{"formula": "copper titanium oxide (CuTi₂O₅)", "sg": "C2/c, #15", "case": "neutral vacant Cu site (Va_Cu), simulation box of 32 atoms", "xc": "r2SCAN+rVV10", "total spin moment per cell [Bohr magnetons]": 1, "maximum site-projected spin moment [Bohr magnetons]": 0.915}
{"formula": "Y₃RuAu₂ intermetallic", "sg": "P4/mmm, #123", "case": "(110) slab, 9.8 Å thick", "xc": "r²SCAN", "density of states within about 0.2 eV of the Fermi energy [states/eV per atom]": 0.732}
{"formula": "Ge1 N8 Si2 Sn3", "sg": "R3m, #160", "case": "neutral antisite Sn on the Si sublattice (Sn_Si) (4-fold site), 28-atom supercell, referenced to the pure elements", "xc": "r²SCAN", "E_f [eV]": 2.17}
{"formula": "β-Cr2N", "sg": "P-31m", "xc": "optB88-vdW", "density of states within about 0.4 eV of the Fermi energy [states/eV per atom]": 1.100}